DFT results

[revTPSS] Sn4SeS4 [No. 87] (remark: doubtful: it includes the strain energy of another functional's geometry): E_mix (ref. Sn4S5 and Sn4Se5, both I4/m) = -1.473 meV atom⁻¹